DFT results

Ba₄As [Cm]
functional: r²SCAN+rVV10
ρ × λ (worst axis): 142 ×10⁻¹⁶ Ω m²
transport spin polarization P_t: 1 %

Pb₂InGeS₅ [Cmc2₁]
functional: r²SCAN
ρ × λ (worst axis): 251 ×10⁻¹⁶ Ω m²

Mn₂AuGe₂ [Pmma]
functional: r²SCAN
ρ × λ (worst axis): 30.3 ×10⁻¹⁶ Ω m²
transport spin polarization P_t: 33 %

YCuAuSi2 [I-4m2]
functional: r²SCAN
ρ × λ (worst axis): 20.0 ×10⁻¹⁶ Ω m²

BaAu4In6 [P-6m2]
functional: r²SCAN
ρ × λ (worst axis): 23.3 ×10⁻¹⁶ Ω m²

VMoIr₆ [P6̄m2]
functional: r²SCAN
ρ × λ (worst axis): 11.9 ×10⁻¹⁶ Ω m²

Co₂Ir [P6/mmm]
functional: r²SCAN
ρ × λ (worst axis): 11.3 ×10⁻¹⁶ Ω m²
transport spin polarization P_t: 14 %

GdCuGa₃ [I4mm]
functional: r²SCAN
ρ × λ (worst axis): 29.7 ×10⁻¹⁶ Ω m²

LaNiCuAl [R3m]
functional: r²SCAN
ρ × λ (worst axis): 23.8 ×10⁻¹⁶ Ω m²

Ni5Zn2Ge [I4/mmm]
functional: r²SCAN
ρ × λ (worst axis): 11.8 ×10⁻¹⁶ Ω m²

Cu₄Ga₃ [R3̄]
functional: r²SCAN
ρ × λ (worst axis): 11.9 ×10⁻¹⁶ Ω m²

Sr₆PS₂Br₃ [C2/m]
functional: r²SCAN+rVV10
ρ × λ (worst axis): 29.6 ×10⁻¹⁶ Ω m²

VRh₄Pt₄ [I4/mmm]
functional: r²SCAN
ρ × λ (worst axis): 8.88 ×10⁻¹⁶ Ω m²

Sr5Ga2Bi [I4/mcm]
functional: r²SCAN
ρ × λ (worst axis): 90.4 ×10⁻¹⁶ Ω m²
transport spin polarization P_t: 7 %

BiPdSe [P3m1]
functional: r²SCAN
ρ × λ (worst axis): 19.6 ×10⁻¹⁶ Ω m²

Ni₁₄PdPt [Amm2]
functional: r²SCAN
ρ × λ (worst axis): 10.9 ×10⁻¹⁶ Ω m²
transport spin polarization P_t: 41 %

LaNi₂Ga₃ [P6/mmm]
functional: r²SCAN
ρ × λ (worst axis): 12.6 ×10⁻¹⁶ Ω m²

MgHf₂Nb [P4/mmm]
functional: r²SCAN
ρ × λ (worst axis): 13.9 ×10⁻¹⁶ Ω m²

VFe₄Rh [Cmmm]
functional: r²SCAN
ρ × λ (worst axis): 11.9 ×10⁻¹⁶ Ω m²
transport spin polarization P_t: 15 %

SrZn₂Si₂ [I4/mmm]
functional: r²SCAN
ρ × λ (worst axis): 36.8 ×10⁻¹⁶ Ω m²

Ta2RhPt6 [C2/m]
functional: r²SCAN
ρ × λ (worst axis): 22.2 ×10⁻¹⁶ Ω m²

La₂FeCoGe₂C [Cm]
functional: r²SCAN
ρ × λ (worst axis): 74.9 ×10⁻¹⁶ Ω m²

V₂WFe [Pmma]
functional: r²SCAN
ρ × λ (worst axis): 12.3 ×10⁻¹⁶ Ω m²
transport spin polarization P_t: -31 %

Mg₁₄ZnSn [Amm2]
functional: r²SCAN
ρ × λ (worst axis): 14.7 ×10⁻¹⁶ Ω m²

SrAgZnSn2 [I-4m2]
functional: r²SCAN
ρ × λ (worst axis): 30.7 ×10⁻¹⁶ Ω m²

YMnGe3 [P63/mmc]
functional: r²SCAN
ρ × λ (worst axis): 25.5 ×10⁻¹⁶ Ω m²
transport spin polarization P_t: 28 %

YbNi₅ [P6/mmm]
functional: r²SCAN
ρ × λ (worst axis): 10.6 ×10⁻¹⁶ Ω m²
transport spin polarization P_t: 38 %

ZnInGa₄ [C2/m]
functional: r²SCAN
ρ × λ (worst axis): 13.9 ×10⁻¹⁶ Ω m²

Y₃ZnAl [Cmcm]
functional: r²SCAN
ρ × λ (worst axis): 47.9 ×10⁻¹⁶ Ω m²

Ca2Fe2Si2C [C2/m]
functional: r²SCAN
ρ × λ (worst axis): 52.0 ×10⁻¹⁶ Ω m²

VAu₅ [Cmmm]
functional: r²SCAN
ρ × λ (worst axis): 35.7 ×10⁻¹⁶ Ω m²

LaRh2GaSn [P4/nmm]
functional: r²SCAN
ρ × λ (worst axis): 29.0 ×10⁻¹⁶ Ω m²